DFT results

MgNi3O4 (R-3m), under 3 GPa pressure | PBEsol | lattice parameter along the a axis: 5.827 angstrom | c-axis lattice parameter: 7.111 angstrom | ρ: 6.299 g/cc | mean nearest-neighbour (NN) spacing: 2.058 angstrom | shortest Ni–neighbor distance in the first coordination shell: 2.058 angstrom | largest Ni–ligand distance in the first coordination shell: 2.058 angstrom
CuAu-ordered Ga2SbAs (P-4m2), +2.25% biaxial strain in the (100) plane | r2SCAN | lowest zone-center optical phonon frequency (negative if imaginary): 69.97 cm⁻¹
K3AgCr2O8 (P-3m1) | PBE0 | calculated band gap: 4.34 eV
RbPtNiF5 (Imma) | PBE+U | atomic volume: 16.0 A^3/atom